* In2Pt3Ti (P4/mmm): DFT-PBEsol B0 170 GPa
* As2GaIn5N4 (P1): PET-OMat-S (machine-learned potential) B0 89 GPa
* Sn2Y3Zr (P-4m2): PET-OMAD-S (machine-learned potential) B0 64 GPa
* As2Ba3Sb (P-62m): DFT-PBEsol B0 35 GPa